Computed values

compound	space group	method	result
Rb2KGeBr5	Cmc21	r2SCAN+rVV10	Bader partial charge averaged over Rb sites 0.85 e; Bader partial charge averaged over K sites 0.84 e; Bader partial charge averaged over Ge sites 0.98 e; Bader partial charge averaged over Br sites -0.70 e
CaMg6Zr	P-6m2, No. 187	r2SCAN	real part of the dielectric function at 633 nm -4.0; ε_2 at 633 nm 14
Sc4As3S	Cmmm, No. 65	r2SCAN	elastic stiffness constant C44 53.9 GPa; elastic stiffness constant C55 88.0 GPa; elastic stiffness constant C66 53.7 GPa
NiCr2PaO8	I-4m2, No. 119	r2SCAN+U shifted to the HSE06 gap	refractive index for 589 nm light polarised normal to the c axis 2.42; RI at 589 nm (along c) 2.69